{"formula": "AlWO₃(OH)₃", "sg": "P6₃, no. 173", "case": "scheme: MBD-FI, parts: layers", "xc": "HSE06 without dispersion (on r2SCAN+rVV10's structures)", "HSE06 exfoliation energy without dispersion correction [meV/Å^2]": 44.1}
{"formula": "Na₂H₄TeO₆", "sg": "C2/m, no. 12", "case": "scheme: MBD-FI, parts: layers", "xc": "HSE06 without dispersion (on r2SCAN+rVV10's structures)", "HSE06 exfoliation energy without dispersion correction [meV/Å^2]": 30.6}
{"formula": "SbPO4", "sg": "P21/m", "case": "scheme: MBD-FI, parts: layers", "xc": "HSE06 without dispersion (on r2SCAN+rVV10's structures)", "HSE06 exfoliation energy without dispersion correction [meV/Å^2]": 7.1}
{"formula": "1T'-MoTe₂", "case": "scheme: MBD-FI, parts: layers", "xc": "HSE06 without dispersion (on r2SCAN+D4's structures)", "HSE06 exfoliation energy without dispersion correction [meV/Å^2]": -0.8}
{"formula": "PdTe2", "sg": "P-3m1", "case": "scheme: MBD-FI, parts: layers", "xc": "HSE06 without dispersion (on r2SCAN+rVV10's structures)", "HSE06 exfoliation energy without dispersion correction [meV/Å^2]": 17.1}
{"formula": "LiOH", "sg": "P4/nmm, no. 129", "case": "scheme: MBD-FI, parts: layers", "xc": "HSE06 without dispersion (on r2SCAN+D4's structures)", "HSE06 exfoliation energy without dispersion correction [meV/Å^2]": 3.1}
{"formula": "Co3Si4O10Cl2", "sg": "C2/m", "case": "scheme: MBD-FI, parts: layers", "xc": "HSE06 without dispersion (on r2SCAN+U+rVV10's structures)", "HSE06 exfoliation energy without dispersion correction [meV/Å^2]": -3.1}
{"formula": "HfTe₃", "sg": "P2₁/m, no. 11", "case": "scheme: MBD-FI, parts: layers", "xc": "the tool for HSE06 with many-body dispersion", "HSE06 exfoliation energy without dispersion correction [meV/Å^2]": 1.8}